## B27 titanium monosilicide, element: Si, hole: whole
r2SCAN, with a whole hole results
position of the first maximum in the first derivative of the full-core-hole Si K-edge XAS spectrum: 1839.1 eV
position of the first Si K-edge XANES peak (full core hole): 1843.1 eV
absorption cross-section at the first Si K-edge peak with a full core hole: 0.189 Mb
energy of the strongest Si K-edge peak (full core hole): 1843.1 eV